DFT results

formula  symmetry  case  method  remark  result  observed
SrNiIn4  Cmcm  -  DFT (r2SCAN)  -  reflectance (450 nm) 61 %; reflectance (550 nm) 64 %; reflectance (633 nm) 67 %; reflectance (650 nm) 68 %  -
RbKNbF₆  P3̄1c  -  DFT (r2SCAN)  -  nearest neighbours (Nb–F) 1.99 Å; nearest neighbours (K–F) 2.66 Å; nearest neighbours (Rb–F) 2.81 Å  -
BiMnSn2Te5  P21  -  r2SCAN+rVV10  -  volume 32 Å³ per atom  -
Ga2(SeO3)3  P63/m  -  DFT (r2SCAN)  -  distance to the next valence band 0.00 eV  -
Zr6AsS2  Pnnm  -  DFT (r2SCAN)  -  nearest neighbours (Zr–S) 2.62 Å; nearest neighbours (Zr–As) 2.71 Å  -
Rh₅Zn₂GeB₂  P4/mbm  -  DFT (r2SCAN)  -  colour CIELAB (L*) 76; colour CIELAB (a*) 1; colour CIELAB (b*) 2; colour CIELAB (C*) 3  -
LaPt₂GeSi  P4/nmm  -  DFT (r2SCAN)  -  nearest neighbours (Pt–Si) 2.41 Å; nearest neighbours (Pt–Ge) 2.55 Å; nearest neighbours (La–Ge) 3.28 Å  -
TlMnTeO6  P312  -  DFT (r2SCAN)  -  plasma frequency 1.76 eV; rms Fermi velocity 2.58 ×10⁵ m/s; resistivity times mean free path 47.3 ×10⁻¹⁶ Ω m²; lowest plasma frequency 1.54 eV; highest plasma frequency 2.13 eV; resistivity times mean free path along best axis 33.2 ×10⁻¹⁶ Ω m²  -
Ba₁₂MgAu₆  Im3̄  -  DFT (r2SCAN)  -  mean Bader charge (Ba) 0.94 e; mean Bader charge (Mg) -1.62 e; mean Bader charge (Au) -1.48 e  -
BaZn3Sn4O12  Im-3  -  DFT (r2SCAN)  -  calculated band gap 1.9 eV  -
Cs₃Ag₂CuF₉  C2/m  -  r2SCAN+U  -  formation energy -2.2 eV per atom  -
ordered Mg₀.₅Zn₀.₅Ag₃  P4/mmm  -  DFT (r2SCAN)  -  elastic constant (C11) 148 GPa; elastic constant (C12) 51.4 GPa; elastic constant (C13) 86.7 GPa; elastic constant (C33) 117 GPa; elastic constant (C44) 47.6 GPa; elastic constant (C66) 12.6 GPa  -
Sr₂SnF₈  C2/m  -  r2SCAN shifted to the HSE06 gap  -  refractive index at 589 nm (along b) 1.44; refractive index at 589 nm (at 8° from c) 1.45; refractive index at 589 nm (nearly perpendicular to the bc plane) 1.46  -
Sr2Ir3PtSb4  P-4m2  -  DFT (r2SCAN)  -  resistivity times mean free path along worst axis 62.6 ×10⁻¹⁶ Ω m²  -
FeNi12Sn3  P4/mmm  119Sn Mössbauer spectrum  DFT (r2SCAN)  -  mean isomer shift against CaSnO3 or SnO2 1.39 mm/s  -
Rb3K3SrI8  R-3m  -  r2SCAN+rVV10  -  quadrupole coupling size (K) 0.519 MHz; highest NQR line (K) 0.271 MHz; field gradient Vzz (Sr) 0.31 ×10²¹ V/m²; field gradient's asymmetry (Sr) 0.00; quadrupole coupling size (Sr) 2.29 MHz; highest NQR line (Sr) 0.382 MHz  -
Rh₂Cd₅  Pbam  -  DFT (r2SCAN)  -  wavelength (dip in reflectance) 430 nm; reflectance (dip in reflectance) 38 %  -
CaCu₆Ga₆  Immm  -  DFT (r2SCAN)  metallic, and in good metals electrons carry most of the heat  bulk over shear modulus 1.76; longitudinal sound speed 5.09 km/s; transverse sound speed 2.89 km/s; mean sound speed 3.22 km/s; Debye temperature 394 K; minimum lattice thermal conductivity 1.0 W/(m K)  -
TeSe  Fddd  -  r2SCAN+rVV10 shifted to the HSE06 gap  -  calculated onset above band gap 0.22 eV; onset of direct absorption at 10 per μm 2.02 eV; direct absorption at 589 nm 12 per μm; efficiency of an ideal solar cell 0.5 μm thick by direct absorption 26.1 %  -
KSrVCl₆  P3̄1c  -  r2SCAN+U+rVV10 shifted to the HSE06 gap  -  refractive index at 589 nm (across c) 1.72; refractive index at 589 nm (along c) 1.70  -
Pb2(SeO4)F2  C2/c  -  DFT (r2SCAN)  -  bulk modulus 64 GPa  -
Ti2IBr3  Pmn21  -  hybrid DFT (HSE06)  -  calculated band gap 2.6 eV  -
ScMgRh  I4mm  -  DFT (r2SCAN)  -  wavelength (dip in reflectance) 460 nm; reflectance (dip in reflectance) 41 %  -
MnRh₂Pt  P4/mmm  -  DFT (r2SCAN)  -  wavelength (dip in reflectance) 480 nm; reflectance (dip in reflectance) 63 %  -
Nb₉MoO₂₅  C2  -  hybrid DFT (HSE06)  -  hole mass in the heaviest direction 27 m_e; hole density of states mass 5.2 m_e; effective density of valence states at 300 K 3e+20 per cm³  -
CaSn(SO₄)₃  R3c  -  DFT (r2SCAN)  -  electron density of states mass 0.46 m_e; effective density of conduction states at 300 K 7.9e+18 per cm³; distance to the next conduction band 2.56 eV; hole mass 12 m_e; hole density of states mass 13 m_e; effective density of valence states at 300 K 1.2e+21 per cm³  -
CuZn₈  I4/mmm  -  DFT (r2SCAN)  -  mean Bader basin volume (Cu) 13.5 Å³; mean Bader basin volume (Zn) 13.8 Å³  -
Ca(H₂PO₄)₂·H₂O  P1̄  -  r2SCAN+rVV10 shifted to the HSE06 gap  -  refractive index at long wavelengths 1.53; electronic permittivity 2.34; refractive index at 589 nm 1.54; birefringence at long wavelengths 0.037; birefringence at 589 nm 0.038; Abbe number 88  refractive index 1.5292
V₄AlC₂As  P6̄m2  -  DFT (r2SCAN)  -  colour CIELAB (L*) 77; colour CIELAB (a*) -1; colour CIELAB (b*) 5; colour CIELAB (C*) 5  -
CaScAsO  Pmma  -  DFT (r2SCAN)  -  gap slope with pressure -24.8 meV/GPa; calculated gap slope with log volume 1.71 eV; calculated least direct gap slope with log volume 1.37 eV; hydrostatic bulk modulus 69.2 GPa  -
MnPtAl  P6₃/mmc  -  DFT (r2SCAN)  -  mean Bader basin volume (Mn) 11.5 Å³; mean Bader basin volume (Pt) 27.0 Å³; mean Bader basin volume (Al) 6.2 Å³  -
C₇H₁₁NO₃S  Cc  -  r2SCAN+rVV10  -  electron effective mass 1.60 electron masses  -